Calculated properties

CsDySnI₆ (P312) by r2SCAN+rVV10 → nearest neighbours (Dy–I) 3.03 Å, nearest neighbours (Sn–I) 3.16 Å, nearest neighbours (Cs–I) 3.75 Å
TaNbO₄ (I4₁md) by r²SCAN → nearest neighbours (Ta–O) 1.95 Å, nearest neighbours (Nb–O) 2.00 Å